Computed values

r2SCAN meta-GGA predicts that Zr2Fe2Cu (C2/c, no. 15) has an avg. distance from Zr to its 15 NNs of 2.977 Å.